DFT results

a-InZnO (In:Zn = 5:1), O atom (neighbours Zn at 2.02 Å (which has 4 O), In at 2.09 Å (6 O), In at 2.21 Å (6 O), In at 2.29 Å (6 O)), melt-quench model no. 6, without defects / LAK ΔSCF on r2SCAN geometries (remark: not checked against measurements; a learned potential made the glass) / core-level O 1s binding-energy shift (relative to its element's mean in the defect-free film): -0.47 eV
amorphous phase of In-Ga-Zn-O with 1:4:1 cation stoichiometry, O atom (neighbours Ga at 1.80 Å (which has 4 O), Ga at 1.83 Å (5 O); 2.92 Å from the defect) at an O vacancy holding one H (charge -1; as H on metal; the missing O was bonded to 3 Ga; nearest metals Ga at 1.7 Å, Ga at 1.7 Å, Ga at 1.7 Å, Ga at 3.5 Å and Ga at 3.7 Å) / r2SCAN ΔSCF (remark: not checked against measurements; a learned potential made the glass; metals trap two of the electrons, and in HSE06 such forms are almost never as stable as charge +1; without the cell's charged background, about 0.2 eV higher per unit of positive charge) / core-level O 1s binding-energy shift (relative to its element's mean in the defect-free film): -1.24 eV
amorphous SiO2 on amorphous InGaZnO4, O atom (bonded to 1 H at 1.01 Å, 1 Zn at 2.09 Å and 2 In at 2.14 to 2.21 Å; bonded to the added H; 2.3 Å into the amorphous InGaZnO4 from the interface) at a Ga vacancy with added 2 H (charge -1; 2.4 Å into the amorphous InGaZnO4 from the interface) in a stack / r2SCAN ΔSCF on HSE06 geometries (remark: atoms' shifts narrowly missed their lab check; one small model of the interface; includes a wider rearrangement of the stack; atoms move off their sites) / core-level O 1s binding-energy shift (relative to the same atom without the defect): 1.01 eV
C-type O₃Y₂, vacancy-vacancy pair (V(O)–V(O)), charge 0, atom: O with 4 Y at 2.27 to 2.30 Å, 2.9 Å from the defect / r2SCAN ΔSCF (remark: such values missed their lab check) / core-level O 1s binding-energy shift (relative to the perfect crystal): -0.04 eV / initial-state part of the O 1s shift (relative to the perfect crystal): 0.12 eV / final-state (screening) part of the O 1s shift (relative to the perfect crystal): -0.16 eV
metal-insulator-metal stack of monoclinic (010) HfO₂ with (001) TiN electrodes, O atom (bonded to 1 Si at 1.68 Å and 2 Hf at 2.15 to 2.31 Å; bonded to the added Si; 2.1 Å into the monoclinic HfO2(010) from the electrode's outer plane) at Si on Ti's site (0.5 Å outside the electrode's outer plane) in a stack / r2SCAN ΔSCF (remark: atoms' shifts narrowly missed their lab check; one small model of the interface; the stack has a lower, rebuilt form) / core-level O 1s binding-energy shift (relative to the same atom without the defect): 1.08 eV
ordered Hf₀.₅Zr₀.₅O₂ [Pc], Y-H pair (Y(Hf)–Hᵢ), polar orthorhombic phase, Hf and Zr in alternate (001) planes, charge -2, atom: O with 2 Zr at 2.08 to 2.32 Å, 1 Hf at 2.18 Å, 1 Y at 2.23 Å and 2 O at 2.42 to 2.44 Å, 2.2 Å from the defect / HSE06 ΔSCF on r2SCAN geometries (remark: such values missed their lab check) / core-level O 1s binding-energy shift (relative to the same site in the perfect crystal): -0.43 eV / core-level O 1s binding-energy shift (relative to the mean over O's sites in the perfect crystal): -0.67 eV
monoclinic O₂Zr, Cu-on-Zr substitution (Cu(Zr)), charge -1, atom: O with 1 Cu at 1.82 Å and 2 Zr at 2.06 to 2.19 Å, 1.8 Å from the defect / HSE06 ΔSCF on r2SCAN geometries (remark: such values missed their lab check; the ground state's spin is unsure) / core-level O 1s binding-energy shift (relative to the same site in the perfect crystal): -0.10 eV / core-level O 1s binding-energy shift (relative to the mean over O's sites in the perfect crystal): -0.35 eV
amorphous Al2O3 between W(110) electrodes with 6.2 more O per nm², O atom (bonded to 3 Al at 1.82 to 1.88 Å; 2.8 Å from the defect's centre; 3.3 Å into the amorphous Al2O3 from the electrode's outer plane) at interstitial O (1.3 Å outside the electrode's outer plane) in a stack / LAK ΔSCF on r2SCAN geometries (remark: atoms' shifts narrowly missed their lab check; one small model of the interface; the stack has a lower, rebuilt form) / core-level O 1s binding-energy shift (relative to the same atom without the defect): -0.17 eV
a-InGaO (In:Ga = 1:1), random atom, undefected / LAK ΔSCF on r2SCAN geometries (remark: not checked against measurements; a learned potential made the glass) / core-level O 1s binding-energy shift (relative to its element's mean in the defect-free film, mean over 64 sites): 0.04 eV / core-level O 1s binding-energy shift (relative to its element's mean in the defect-free film, lowest of 64 sites): -1.26 eV / core-level O 1s binding-energy shift (relative to its element's mean in the defect-free film, highest of 64 sites): 1.07 eV / scatter (1σ) of the core-level O 1s binding-energy shift (over 64 sites): 0.45 eV / core-level O 1s binding-energy shift (relative to its element's mean in the defect-free film, mean over the 15 sites where it's bonded to 2 In and 1 Ga): -0.18 eV / core-level O 1s binding-energy shift (relative to its element's mean in the defect-free film, mean over the 12 sites where it's bonded to 2 In and 2 Ga): 0.34 eV
a-GaZnO (Ga:Zn = 1:5), O atom (neighbours Ga at 1.92 Å (which has 3 O), Zn at 1.92 Å (4 O), Zn at 2.11 Å (4 O), Zn at 2.16 Å (5 O); 2.72 Å from the defect) at an O vacancy holding one H (charge -1; as H on metal; the missing O was bonded to 1 Ga and 2 Zn; nearest metals Ga at 1.5 Å, Zn at 1.5 Å, Zn at 1.9 Å, Zn at 3.1 Å and Zn at 3.2 Å) / LAK ΔSCF on r2SCAN geometries (remark: not checked against measurements; a learned potential made the glass; it may ionize in a larger cell; metals trap two of the electrons, and in HSE06 such forms are almost never as stable as charge +1; without the cell's charged background, about 0.2 eV higher per unit of positive charge) / core-level O 1s binding-energy shift (relative to its element's mean in the defect-free film): -0.43 eV
aminated m-HfO₂(001) (3.8 μ-NH₂ nm⁻², 3.8 μ-OH nm⁻²), O atom (in C5HF6O2; bonded to C; accepting an H bond from O) of reacted hexafluoroacetylacetone (enol) (split into C5HF6O2 (on Hf) and H (on O)), coverage 0.95 × 10¹⁴ cm⁻² / PBEsol ΔSCF on r2SCAN+rVV10 geometries (remark: not checked against measurements; the surface is metastable, as it has a lower form; other products may be lower) / core-level O 1s binding-energy shift (relative to O bonded to C in gaseous Hhfac): -2.63 eV
SiO₂ on (001)-oriented Si₀.₅Ge₀.₅ strained to match the silicon lattice, O atom (bonded to 2 Si at 1.64 to 1.65 Å with an angle of 134°; 2.5 Å from the defect's centre; 2.1 Å into the amorphous SiO2 from the interface) at an O vacancy (charge 0; 0.7 Å into the amorphous SiO2 from the interface) in a stack / HSE06 ΔSCF (remark: atoms' shifts narrowly missed their lab check; one small model of the interface; the alloy is an ordered stand-in) / core-level O 1s binding-energy shift (relative to the mean line inside the amorphous SiO2 without the defect): -0.52 eV
HfO₂ on Al₂O₃ (both amorphous), O atom (bonded to 2 Al at 1.75 to 1.76 Å and 1 Hf at 2.11 Å; 2.4 Å from the defect's centre; 0.9 Å into the amorphous Al2O3 from the interface) at interstitial H (charge -1; 0.2 Å into the amorphous HfO2 from the interface) in a stack / r2SCAN ΔSCF on HSE06 geometries (remark: atoms' shifts narrowly missed their lab check; one small model of the interface; includes a wider rearrangement of the stack) / core-level O 1s binding-energy shift (relative to the same atom without the defect): -0.54 eV
clean Si(111)-(2×2) adatom–rest-atom surface, O atom (bonded to H and C) of intact adsorbed acetic acid, coverage 0.65 × 10¹⁴ cm⁻² / r2SCAN ΔSCF on r2SCAN+rVV10 geometries (remark: not checked against measurements; the real surface's full reconstruction is left out; at best metastable, as a reacted form is lower; a bond of the surface opens) / core-level O 1s binding-energy shift (relative to O bonded to H and C in gaseous AcOH): -2.45 eV / initial-state part of the O 1s shift (relative to O bonded to H and C in gaseous AcOH): -0.21 eV / final-state (screening) part of the O 1s shift (relative to O bonded to H and C in gaseous AcOH): -2.24 eV
HfO2 on Si(001), O atom (bonded to 2 Hf at 1.94 to 1.96 Å with an angle of 136°; 2.5 Å from the defect's centre; 7.0 Å into the amorphous HfO2 from the other interface) at an O vacancy (charge +2; 6.6 Å into the amorphous HfO2 from the interface) in a stack / r2SCAN ΔSCF on HSE06 geometries (remark: atoms' shifts narrowly missed their lab check; one small model of the interface) / core-level O 1s binding-energy shift (relative to the mean line inside the amorphous HfO2 without the defect): -0.36 eV
clean c-TaN(100) with a distorted structure, O atom (bonded to 2 Ta of the surface) of adsorbed atomic O, coverage 0.65 × 10¹⁴ cm⁻² / r2SCAN ΔSCF on r2SCAN+rVV10 geometries (remark: not checked against measurements; the thin slab distorts; the surface is metastable, as it has a lower form; a lower magnetic state wasn't used; the slab is probably too thin, so it may be 0.4 eV off; a bond of the surface opens) / core-level O 1s binding-energy shift (relative to O bonded to 2 H in gaseous H2O, after adding the adsorbate-free surface's work function): -6.19 eV / initial-state part of the O 1s shift (relative to O bonded to 2 H in gaseous H2O, after adding the adsorbate-free surface's work function): -0.72 eV / final-state (screening) part of the O 1s shift (relative to O bonded to 2 H in gaseous H2O, after adding the adsorbate-free surface's work function): -5.47 eV